Computed values

* Cs2PuF6 [#164]: r2SCAN formation energy from the elements -3.55 eV atom⁻¹
* CrV5O6 [#2]: r²SCAN+U V/N 10.2 Å^3/atom
* V2H2O [#12]: r2SCAN crystallographic density D_x 4.13 g cm⁻³, E_coh 4.37 eV atom⁻¹
* SiS2 [#140]: r²SCAN0 calculated minimum vertical gap between the valence and conduction bands 5.20 eV, crystallographic density D_x 1.78 g cm⁻³ [experiment: SiS2 (orthorhombic, Ibam): density = 2.04 g/cm³]
* K2AgCuO4 [#38], temperature: 300: PET-MAD, anharmonic (SCPH), on a structure that the potential relaxed and DFT didn't minimum static SCPH frequency in the supercell at 300 K with a machine-learning interatomic potential 20 cm⁻¹, SCPH static frequency of the lowest cell-doubling phonon at 300 K with an MLIP 35 cm⁻¹, lowest static optical phonon frequency at Γ, if that mode is polar (SCPH, ML potential, 300 K) 76 cm⁻¹, degree of anharmonicity at 300 K with zero-point vibrations included (SCPH, ML potential) 0.22, SCPH phonon free energy at 300 K using a machine learning interatomic potential 15.7 meV/atom, SCPH stabilisation temperature with a machine-learned force field 0.0 K
* antifluorite Ca2Sn: r2SCAN V/N 35.8 Å^3/atom
* CsCrTe2 [R-3m]: PBE calculated VBM–CBM gap 0.74 eV
* LaCd3Bi3 [#148]: r2SCAN crystallographic density D_x 8.09 g cm⁻³, energy relative to competing phases 5 meV/atom, E_coh 2.38 eV atom⁻¹, Fermi-level density of states 0.01 per eV per atom
* SrNiZn [#12]: r2SCAN magnetic moment per atom 0.00 μ_B/atom
* Na5Hf2F13 [#12]: PBE formation energy from the elements -3.33 eV atom⁻¹
* NaNiF2 [#123], start: HSE06: G₀W₀@HSE06 bandgap from single-shot GW on top of HSE06 2.92 eV, smallest direct QP gap between same-spin bands from one-shot GW on HSE06 3.16 eV, spin splitting of the conduction band edge (HSE06+G0W0) 0.00 eV, valence band edge spin splitting (HSE06+G0W0) 0.00 eV
* DyIrSn [#189]: r2SCAN compression modulus 132 GPa